* Sn6S2Se3Te [P2/m]: GGA-PBEsol bulk modulus 56 GPa
* magnesium platinum palladium germanide (MgPtPdGe) [#47]: mBEEF density of states within about 0.2 eV of the Fermi level 0.432 states/eV per atom, mean Fermi velocity 6.486 10⁵ m/s
* Ba2OBrI [#12]: r²SCAN formation energy -2.64 eV per atom
* iron rhodium cobalt silicide (FeRhCoSi) [#216]: rev-vdW-DF2 density of states within about 0.2 eV of the Fermi level 1.480 states/eV per atom, mean Fermi velocity 1.926 10⁵ m/s, spin polarisation near the Fermi level -71.80 %, largest spin moment on one atom 2.785 μB
* CsRb5Cl2Br4 [#12]: HSE density 3.157 g/cm³, mean distance to the nearest neighbour 3.424 Å, lattice constant a 8.488 Å, lattice constant b 14.73 Å, lattice constant c 8.485 Å, β of the conventional cell 109.5 °
* Ti-Ga-Al compound TiGa2Al [#139]: GGA-PBEsol (remark: without LO-TO splitting) highest zone-center phonon 357 cm⁻¹
* BaTiO3 [R-3]: HSE calculated band gap 5.27 eV; vs observed: BaTiO3 (P4mm): band gap = 3.1 eV (undoped, approximate)
* ZrNiB4 [Cmmm]: GGA-PBEsol bulk modulus 254 GPa
* strontium scandium oxide (SrSc2O4) [#12]: r2SCAN+D3(BJ) (remark: without LO-TO splitting) highest zone-center phonon 717 cm⁻¹
* Nb-Pt-Ir compound NbPtIr4 [#216]: HSE calculated band gap 0.00 eV
* zinc tin telluride (Zn3SnTe4) [#121]: r²SCAN volume 32.4 Å³ per atom
* Al3BN2P2 [#8]: r²SCAN lowest optical phonon at the zone centre (negative if imaginary) 162.2 cm⁻¹
* beta-Si3N4 [#176], +3.38% shear strain between [0001] and [1-100]: DFT-LDA energy relative to the unstrained cell 3.576 meV/atom, shear stress 3.285 GPa
* spinel MgIn2O4 [Fd-3m]: sX-LDA calculated band gap 3.29 eV
* Co-Ag compound CoAg7 [#69]: GGA-PBEsol volume 15.9 Å³ per atom
* bixbyite In2O3 [Ia-3], +1.2% biaxial strain in the (001) plane: evGW0@PBEsol calculated smallest direct gap 1.732 eV; vs observed: unstrained In2O3 (bixbyite, Ia-3): optical gap = 3.71 eV
* Mg-Ti-Zn compound MgTiZn6 [#123]: GGA-PBEsol phonon-limited resistivity at 300 K 22.9 μΩ cm
* copper vanadium sulfide (Cu3VS4) [#215]: DFT-LDA formation energy -0.59 eV per atom
* γ-TiCu [P4/nmm], +1.2% biaxial strain in the (100) plane: HSE calculated band gap 0.00 eV
* SnGe3S2Se6 [#6]: r2SCAN+D3(BJ) volume 23.0 Å³ per atom
* Nb-Pt compound Nb2Pt [#129]: WC calculated band gap 0.00 eV; vs observed: Nb2Pt (P42/mnm): band gap = 0 eV (a metal, no gap)
* Mg2CdZn2O5 [R-3m], -0.75% uniaxial strain along [1-100]: GGA-PBEsol (remark: doubtful: the result may have an error that comes from the set-up or the analysis) mean lattice thermal conductivity at 300 K 6.038 W/(m K), lattice thermal conductivity across the c axis at 300 K 6.830 W/(m K), lattice thermal conductivity along the c axis at 300 K 4.453 W/(m K), mean lattice thermal conductivity at 300 K with a single isotope of each element 6.134 W/(m K)
* Zr-Pd-Cu compound ZrPdCu [#107]: GGA-PBEsol bulk modulus 158 GPa
* Ga3BN2P2 [P3m1], on the lattice of Al3BN2P2: vdW-DF-cx density of states within about 0.2 eV of the Fermi level 0.057 states/eV per atom